Computed values

FeAuO3 (C2/m) | r2SCAN meta-GGA | average spin moment per Fe atom including induced moments 4.83 Bohr magnetons
La2Hf2O5Se2 (I4/mmm) | r2SCAN meta-GGA | electron DOS effective mass 1.1 mₑ | electron effective density of states (Nc) at room temperature 3.1e+19 per cm³ | CB1–CB2 separation 0.44 eV | hole effective mass m_h* 0.70 mₑ | hole DOS mass m_dh 2.3 mₑ | effective density of states in the valence band at room temperature 9e+19 per cm³